DFT results

HISS predicts that hexagonal AgAuTeY₂ [P-6m2, hexagonal] (at 6 GPa) has a D(E) averaged from about 0.2 eV below to about 0.2 eV above E_F of 0.715 states/eV per atom. vdW-DF-cx gives tetragonal NbRhTa₂ [P4/mmm, tetragonal] a D(E) averaged from about 0.2 eV below to about 0.2 eV above E_F of 0.751 states/eV per atom and an average v_F of 4.048 10⁵ m/s. DFT-HSE06 predicts that TaAu [Cmme] (at 10 GPa) has a D(E) averaged from about 0.2 eV below to about 0.2 eV above E_F of 0.548 states/eV per atom and an average v_F of 5.747 10⁵ m/s. DFT-PBEsol predicts that CaSc2Rh3 [P4/mmm] (on the lattice of CaSc2Pt3) has a D(E) averaged from about 0.2 eV below to about 0.2 eV above E_F of 0.398 states/eV per atom. DFT-PBEsol gives Co3Si [Fm-3m] a D(E) averaged from about 0.2 eV below to about 0.2 eV above E_F of 1.367 states/eV per atom, an average v_F of 2.003 10⁵ m/s, a degree of spin polarisation around E_F of -69.02 % and a largest local magnetic moment (spin contribution) of 1.458 Bohr magnetons. optPBE-vdW gives tetragonal GaIrNSr₂ [P4/mmm, tetragonal] a D(E) averaged from about 0.2 eV below to about 0.2 eV above E_F of 0.595 states/eV per atom. DFT-HSE06 gives trigonal AuSbSn [P3m1, trigonal] (at 3 GPa) a D(E) averaged from about 0.2 eV below to about 0.2 eV above E_F of 0.367 states/eV per atom and an average v_F of 13.15 10⁵ m/s. DFT-PBEsol predicts that tetragonal Ge₂TaW₂Zr [P4mm, tetragonal] has a D(E) averaged from about 0.2 eV below to about 0.2 eV above E_F of 0.651 states/eV per atom.